1. YAg8 intermetallic in I4/mmm, (110) facet, slab thickness = 18.6 Å: PET-MAD-S 1.6 (machine-learned potential) γ_surf 0.96 J/m^2
2. Rh3Cu intermetallic in P-6m2, (11-20) facet, slab thickness = 5.3 Å: r2SCAN+SOC (remark: doubtful: it includes the strain energy of another functional's geometry) γ_surf 2.45 J/m^2
3. SrPtCuAl5 intermetallic in Imm2, (010) facet, slab thickness = 18.2 Å: rev-vdW-DF2 (remark: doubtful: it includes the strain energy of another functional's geometry) γ_surf 1.35 J/m^2
4. CsKNa2Te2 (cesium potassium sodium telluride) in P-3m1, (11-20) facet, slab thickness = 10.7 Å: WC (remark: doubtful: it includes the strain energy of another functional's geometry) γ_surf 0.32 J/m^2
5. VNiGa2 intermetallic in P4/mmm, (110) facet, slab thickness = 3.8 Å: DFT-PBEsol γ_surf 1.63 J/m^2
6. CaLaPd2As2 (calcium lanthanum palladium arsenide) in P-3m1, (11-20) facet, slab thickness = 6.4 Å: hybrid DFT (HSE06) (remark: doubtful: it includes the strain energy of another functional's geometry) γ_surf 1.22 J/m^2
7. CuAg2SbSe4 in I-42m, (100) facet, slab thickness = 5.7 Å: hybrid DFT (HSE06) (remark: doubtful: it includes the strain energy of another functional's geometry) γ_surf 0.44 J/m^2
8. BaPtGa3 intermetallic in I4mm, (100) facet, slab thickness = 6.7 Å: optB88-vdW (remark: doubtful: it includes the strain energy of another functional's geometry) γ_surf 0.89 J/m^2
9. ZrRh3Ge2 (zirconium rhodium germanide) in P63/mmc, (10-10) facet, slab thickness = 11.0 Å: DFT (r2SCAN) γ_surf 1.92 J/m^2
10. Co3Ni3Cu intermetallic in P63/m, (10-10) facet, slab thickness = 11.3 Å: mBEEF (remark: doubtful: it includes the strain energy of another functional's geometry) γ_surf 2.03 J/m^2
11. SnAuScS2Se in Cmcm, (010) facet, slab thickness = 14.0 Å: DFT (r2SCAN) γ_surf 0.26 J/m^2
12. BaHOBr in Pnma, (010) facet, slab thickness = 4.3 Å: DFT-PBEsol γ_surf 0.30 J/m^2
13. Ti3ZnAl intermetallic in Cmcm, (110) facet, slab thickness = 7.6 Å: hybrid DFT (HSE06) (remark: doubtful: it includes the strain energy of another functional's geometry) γ_surf 2.08 J/m^2
14. CdZn2Se3 in Cc, (010) surface, 6.1 Å film: DFT (r2SCAN) γ_surf 0.43 J/m^2
15. alpha-dilithium oxide, (311) facet, slab thickness = 9.7 Å: r2SCAN+D3(BJ)-ATM γ_surf 1.95 J/m^2
16. barium fluosilicate in Fm-3m, (110) facet, slab thickness = 6.0 Å: rev-vdW-DF2 γ_surf 0.49 J/m^2